formula	symmetry	method	calculated VBM–CBM gap [eV]
BiAlF6	R-3, No. 148	HSE06	7.07
C14H14ClNO2S	P-1, No. 2	HSE06	4.26
Sr2MgAg6	P-3m1, No. 164	r2SCAN	0.00
Cs2UW3O12	P2/m, No. 10	HSE06	0.00
Tl3CoBr6	Cmc21, No. 36	r²SCAN+U+rVV10	0.00
HgBi2	I4/mmm, No. 139	r²SCAN+rVV10	0.00
K4VF6	R-3c, No. 167	HSE06	3.18
Y2CoGeO6	P21/c, No. 14	r²SCAN+U	3.30
SrNiF5	P212121, No. 19	HSE06	3.09
Pu2SbTe	P4/mmm	r²SCAN+rVV10	0.00
Ba2CuSi	R3m, No. 160	r²SCAN+rVV10	0.00
Pt6Ge2Si	P-62m, No. 189	HSE06	0.00